First-principles data

Q: What does PET-OMat-S+D3(BJ) (machine-learned potential) give for ZnIn3AsTe4 in No. 1?
A: The formation energy per atom is -0.29 eV atom⁻¹.

Q: What does GGA-PBEsol give for CuAg2C3N3Se3 in Cm?
A: The average high-frequency dielectric constant is 4.299 and the isotropically averaged refractive index n(λ → ∞) is 2.073.

Q: What does MACE-MPA-0 (machine-learned potential) give for Hg2Pd3 in No. 12?
A: The formation energy per atom is -0.13 eV atom⁻¹.

Task: estimate the GGA-PBEsol result for Sr2SiO4 in No. 139.
Answer: low-frequency dielectric constant 16.6